Computed values

dehydrated a-SiO2 surface carrying free OH groups (1.4 per nm²) alongside strained, exposed Si atoms, C atom (bonded to H, N and C) of intact adsorbed pyrrole, adsorbed at a surface density of 0.69 × 10¹⁴ per cm² by r2SCAN ΔSCF on r2SCAN+rVV10 geometries (remark: its lab check passed, but had no case like this; one small patch, and a learned potential made the glass; the surface is metastable, as it has a lower form; less sure, as electrons probably drifted into a level that the hole pulls down) → carbon 1s ionisation energy referred to the adsorbate-free surface's vacuum level after calibration against a single measured line 292.70 eV
adsorbate-free Ru(0001), C atom (in C3NiO3; bonded to O and Ni, and to Ru of the surface; one of 2 alike) of the adsorbed product of the step Ni(CO)4 → Ni(CO)3* + CO*, adsorbed at a surface density of 0.99 × 10¹⁴ per cm² by PBEsol ΔSCF on r2SCAN+rVV10 geometries (remark: its lab check passed, but had no case like this; the product may have lower forms) → binding energy of the C 1s photoemission line (zero at the Fermi level, calibrated using one measured line) 285.71 eV